{"compound": "clean W(110) vs. a-Si3N4 bearing 4.3 NH2/nm² and 4.3 NH/nm²", "system": "initial uptake of bis(cyclopentadienyl)dihydridomolybdenum after the inhibitor acetylacetone (enol) (100 Pa; a layer with a one-molecule gap in each cell wherever it stays), precursor partial pressure 10 Pa", "method": "transition-state theory on r2SCAN+rVV10 (no better than guessing on published processes)", "remark": "this method missed its lab check on sticking probabilities; first steps on ideal surfaces, not a film's selectivity; one patch of a glass that a learned potential made; the slab has a lower form; this approach missed its lab check on selectivity; uptake on W(110) may be too high", "lg of the substrate-to-substrate uptake rate ratio, W(110) divided by Si3N4, T = 150 °C": 21.8, "lg of the substrate-to-substrate uptake rate ratio, W(110) divided by Si3N4, T = 250 °C": 18.7, "lg of the substrate-to-substrate uptake rate ratio, W(110) divided by Si3N4, T = 350 °C": 16.6}